DFT results

4H-CSi, defect pair of vanadium on the Si site and the C self-interstitial, 4H polytype, charge 0, spin 1/2, on the quasi-cubic site of Si, about Cs symmetry, nucleus: Si with 4 C at 1.86 to 1.90 Å, 3.11 Å from the atom with the most spin, mean of 2 alike; hybrid DFT (HSE06) (remark: the isotropic part lacks core polarization); isotropic ²⁹Si hyperfine coupling a -24.6 MHz; axial ²⁹Si hyperfine coupling b (A∥ = a + 2b) -1.51 MHz
beta-N4Si3, Al–Si defect pair (Al_Si–Si_N), charge +1, spin 1/2, on the N site with 3 Si at a mean 1.73 Å, about C1 symmetry, nucleus: Si with 1 N at 1.92 Å, 2 Si at 2.21 Å and 1 Al at 2.49 Å, part of the defect and with the most spin; hybrid DFT (HSE06) (remark: this charge is never the stable one; the isotropic part lacks core polarization); isotropic ²⁹Si hyperfine coupling a -260 MHz; axial ²⁹Si hyperfine coupling b (A∥ = a + 2b) -73.3 MHz
sinoite (N2OSi2), vanadium on the Si site, charge 0, spin 1/2, about C1 symmetry, nucleus: Si with 1 O at 1.62 Å and 3 N at 1.70 to 1.73 Å, 3.01 Å from the atom with the most spin; r²SCAN on HSE06 geometries (remark: the isotropic part lacks core polarization); isotropic ²⁹Si hyperfine coupling a -13.0 MHz; axial ²⁹Si hyperfine coupling b (A∥ = a + 2b) -1.44 MHz
zircon-type HfO4Si, Sb on the Hf site (Sb_Hf), charge -2, spin 1/2, about D2d symmetry, nucleus: Si with 4 O at 1.61 to 1.65 Å, 3.03 Å from the atom with the most spin, mean of 2 alike; r²SCAN on HSE06 geometries (remark: this charge is never the stable one; the isotropic part lacks core polarization); isotropic ²⁹Si hyperfine coupling a 1.54 MHz; axial ²⁹Si hyperfine coupling b (A∥ = a + 2b) -0.21 MHz
α-Al2O3 (space group R-3c, no. 167), Si–Zr defect pair (Si_Al–Zr_Al), charge -1, spin 1/2, about C1 symmetry, nucleus: Si with 3 O at 1.74 to 1.76 Å, part of the defect, 2.5 Å from the atom with the most spin; DD-PBE0 on HSE06 geometries (remark: this charge is never the stable one; the isotropic part lacks core polarization); isotropic ²⁹Si hyperfine coupling a 90.3 MHz; axial ²⁹Si hyperfine coupling b (A∥ = a + 2b) -1.45 MHz
diamond cubic Si, Au–Mn defect pair (Au_Si–Mn_i), charge 0, spin 2, about Cs symmetry, nucleus: Si with 4 Si at 2.32 to 2.43 Å and 1 Mn at 2.50 Å, 2.5 Å from the atom with the most spin; r²SCAN on HSE06 geometries (remark: sensitive to the k-mesh; the isotropic part lacks core polarization); isotropic ²⁹Si hyperfine coupling a 2.90 MHz; axial ²⁹Si hyperfine coupling b (A∥ = a + 2b) 1.52 MHz
zinc blende GeSi, Y on the Si site (Y_Si), an ordered alloy, charge 0, spin 1/2, about Cs symmetry, nucleus: Si with 4 Ge at 2.37 to 2.42 Å, 2.37 Å from the atom with the most spin, mean of 2 alike; hybrid DFT (HSE06) (remark: sensitive to the k-mesh; the isotropic part lacks core polarization); isotropic ²⁹Si hyperfine coupling a -17.0 MHz; axial ²⁹Si hyperfine coupling b (A∥ = a + 2b) -2.46 MHz
α-quartz SiO2 (space group P3221), Mg on Si's site next to Mg on Si's site, charge -1, spin 1/2, about C1 symmetry, nucleus: Si with 4 O at 1.56 to 1.64 Å, 3.88 Å from the atom with the most spin; r²SCAN on HSE06 geometries (remark: the isotropic part lacks core polarization); isotropic ²⁹Si hyperfine coupling a -3.23 MHz; axial ²⁹Si hyperfine coupling b (A∥ = a + 2b) -0.75 MHz